{"formula": "Na2PdPb", "sg": "#216", "xc": "DFT (PBE)", "ΔEf [eV atom⁻¹]": -0.17}
{"formula": "PdF3", "sg": "#163", "lab value": "PdF3 (R-3): formation enthalpy = -1.253 eV/atom (298.15 K, fluorine bomb calorimetry)", "xc": "DFT (r2SCAN)", "ΔEf [eV atom⁻¹]": -1.48}
{"formula": "marcasite-type RuAs2", "sg": "Pnnm", "xc": "DFT (r2SCAN)", "ΔEf [eV atom⁻¹]": -0.45}
{"formula": "La2C", "sg": "#166", "xc": "r2SCAN+rVV10", "ΔEf [eV atom⁻¹]": -0.22}